| Formula | Space group | System | Theory | Magnetic moment [μ_B/atom] |
|---|---|---|---|---|
| Sc2FeZn4Ge2 | I4/mmm | ferromagnetic | r²SCAN | 0.2 |